DFT results

With r2SCAN meta-GGA, we obtain for Hf11Mn2Os8Ir3 [P-3m1] a max. atomic moment of 4.07 μB, a saturation magnetisation μ_0M_s of 0.14 T, an absolute value of the spin polarization at EF of 21 % and an energy advantage of parallel spin alignment over the best alternative arrangement of 28 meV per magnetic atom.